CaNi$_{4}$SbAs$_{2}$ [P4/mmm]; DFT (r2SCAN); density of states at the Fermi level with spin-orbit coupling: 0.62 per eV per atom
CaLaAu$_{3}$ [Cmcm]; DFT (r2SCAN); density of states at the Fermi level with spin-orbit coupling: 0.68 per eV per atom
Y$_{5}$Sn$_{2}$Si$_{2}$ [Cmce]; DFT (r2SCAN); density of states at the Fermi level with spin-orbit coupling: 0.38 per eV per atom
BaPt$_{2}$Ga$_{2}$ [P2$_{1}$/c]; DFT (r2SCAN); density of states at the Fermi level with spin-orbit coupling: 0.37 per eV per atom
ordered Hf$_{0.5}$Zr$_{1.5}$CSb [P3m1]; DFT (r2SCAN); density of states at the Fermi level with spin-orbit coupling: 0.48 per eV per atom
CaIr$_{2}$Al$_{3}$ [Cmcm]; DFT (r2SCAN); density of states at the Fermi level with spin-orbit coupling: 0.41 per eV per atom; E$_{coh}$ with spin-orbit coupling: 5.08 eV atom⁻¹
Sr$_{4}$ZnIr$_{3}$O$_{12}$ [P$\bar{1}$]; DFT (r2SCAN); density of states at the Fermi level with spin-orbit coupling: 0.36 per eV per atom
SrPt5Ge3 [Cmcm]; DFT (r2SCAN); density of states at the Fermi level with spin-orbit coupling: 0.36 per eV per atom
ordered Sr$_{0.5}$Ca$_{0.5}$Bi$_{3}$ [P4/mmm]; r2SCAN+rVV10; density of states at the Fermi level with spin-orbit coupling: 0.46 per eV per atom
ordered Ba$_{3}$SiI$_{1.5}$Br$_{0.5}$ [C2/m]; r2SCAN+rVV10; density of states at the Fermi level with spin-orbit coupling: 0.14 per eV per atom
Th$_{2}$Mn$_{2}$Si$_{2}$C [C2/m]; DFT (r2SCAN); density of states at the Fermi level with spin-orbit coupling: 0.59 per eV per atom
Y$_{5}$Cu$_{2}$Te [I4/mcm]; DFT (r2SCAN); density of states at the Fermi level with spin-orbit coupling: 0.57 per eV per atom
Ta$_{3}$VIr$_{4}$ [P2/m]; DFT (r2SCAN); density of states at the Fermi level with spin-orbit coupling: 0.63 per eV per atom; E$_{coh}$ with spin-orbit coupling: 7.21 eV atom⁻¹
Sr3Pt2Sn2 [Pbcm]; DFT (r2SCAN); density of states at the Fermi level with spin-orbit coupling: 0.37 per eV per atom
Ta$_{6}$Nb$_{3}$Zn [P2$_{1}$/m]; DFT (r2SCAN); density of states at the Fermi level with spin-orbit coupling: 1.00 per eV per atom; E$_{coh}$ with spin-orbit coupling: 6.56 eV atom⁻¹
Y4SiPTe2 [P2/m]; r2SCAN+rVV10; density of states at the Fermi level with spin-orbit coupling: 0.28 per eV per atom